Computed values

compound, case, theory, remark, result
α-cristobalite SiO2(101) surface with 4.9 single silanol groups/nm², "reaction O-H* + SiF4 → O-SiF3* + HF (first ligand exchange), 1.63 nm² cell", r2SCAN+rVV10, this method missed its lab check on barriers, activation energy E_a measured from the adsorbed state 0.79 eV; ΔE‡ relative to separated reactants 0.44 eV; E(TS) − E(adsorbed products) 0.77 eV; effective barrier with desorption included (largest climb from any state to a later one along the reaction path) 0.79 eV
"Ge(100)-(2×1), with one OH and one H on each dimer, and every OH on the same side of the row", "reaction O-H* + ZnEt2 → O-ZnEt* + C2H6 (first ligand exchange), 1.28 nm² cell", ωB97M-V//r2SCAN+rVV10, r2SCAN+rVV10 missed its lab check on barriers, "E_a from the adsorbed state 0.88 eV; apparent activation energy (TS relative to the separated reactants) 0.10 eV; reverse activation barrier measured from the adsorbed final state 1.68 eV; overall reaction barrier, maximum energy rise from any state to a subsequent state, including product desorption 0.88 eV"